Simulation summary

V2LiNaS4 [P-3m1] was studied in PET-OMAD-S (machine-learned potential), where its VRH shear modulus G equals 53.67 GPa, its Hill-averaged Young's modulus equals 132.5 GPa, its elastic stiffness coefficient c11 equals 174.0 GPa, its elastic stiffness coefficient c12 equals 56.08 GPa, its elastic stiffness coefficient c13 equals 38.33 GPa and its elastic stiffness coefficient c33 equals 141.0 GPa.
Within PET-MAD-S 1.6 (machine-learned potential), LaZnSb [P63/mmc] (remark: doubtful: it relaxed to a cell whose proportions differ from the given one's by over 8%) is found to have a VRH shear modulus G of 26.68 GPa, a Hill-averaged Young's modulus of 68.74 GPa, an elastic stiffness coefficient c11 of 89.14 GPa, an elastic stiffness coefficient c12 of 46.71 GPa, an elastic stiffness coefficient c13 of 38.79 GPa and an elastic stiffness coefficient c33 of 67.39 GPa.
AlIn3NP3 [Amm2] was studied in PBEsol, where its VRH shear modulus G equals 32.82 GPa, its Hill-averaged Young's modulus equals 86.23 GPa, its polycrystalline Poisson's ratio ν (Hill average) equals 0.314, its Vickers hardness HV from an empirical formula equals 4.955 GPa, its vL (polycrystal) equals 5.070 km s⁻¹ and its aggregate shear-wave velocity VS equals 2.641 km s⁻¹.
Al3Zn3Ta2 [Pmmm] was studied in PET-OMat-S (machine-learned potential), where its VRH shear modulus G equals 76.56 GPa, its Hill-averaged Young's modulus equals 191.2 GPa, its polycrystalline Poisson's ratio ν (Hill average) equals 0.249, its vL (polycrystal) equals 5.164 km s⁻¹, its aggregate shear-wave velocity VS equals 2.987 km s⁻¹ and its ΘD (elastic) equals 396.3 K.